Computed values

Zr23S32 in P1; r2SCAN meta-GGA; energy of formation: -1.81 eV/atom
Fe3GaAl2 in P4/mmm, (001) slab; r2SCAN meta-GGA; surface energy: 1.92 J/m2
NaH (sodium hydride) in Fm-3m; r2SCANh; energy of formation: -0.29 eV/atom; vs observed: formation enthalpy = -56.6 kJ/mol (NaCl type, 298 K)
GdPdZn in Pnma, (100) slab; r2SCAN meta-GGA; work function: 2.83 eV
AsSCl in P21/c; r2SCAN+rVV10; net moment: 0.00 μB/atom
Na2CdSiO4 in Pc; r2SCAN meta-GGA; density: 3.78 g/cm³; energy above competing phases: 7 meV/atom
Bi2FeGaO6 in Pc; r2SCAN+U; volume: 12.4 Å³/atom
Fe2WO6 in Pbcn; r2SCAN+U; lead of the lowest order, collinear or not, over parallel spins: 97 meV per magnetic atom
P2O3F4 in Pcca, (111) surface; r2SCAN+rVV10; surface energy: 0.15 J/m2
Mg3FeO4 in Pm-3m; r2SCAN+U; shear modulus: 84 GPa; Young's modulus: 217 GPa
ZnAlSbTe in R3m, (11-20) slab; r2SCAN+rVV10; ionization energy: 5.24 eV
chalcopyrite MgSnAs2 in I-42d; diffusion Monte Carlo on cohesion (with LDA's fixed nodes); cohesive energy by diffusion Monte Carlo: 3.10 eV per atom
BaSi6ON8 in Imm2; the RPA on formation and cohesion (on r2SCAN's orbitals); cohesive energy by the RPA: 5.79 eV per atom; formation energy by the RPA: -1.47 eV per atom
BaTe3 (barium tritelluride) in P-421m, (301) slab; r2SCAN meta-GGA (remark: perhaps lowered by a distortion); surface energy: 0.35 J/m2
HfZr4C4 in I4/m, (310) surface; r2SCAN meta-GGA; work function: 3.39 eV
Sr6ZrO8 in Fm-3m; r2SCAN meta-GGA; density: 4.74 g/cm³; energy above competing phases: 19 meV/atom; cohesive energy: 5.77 eV/atom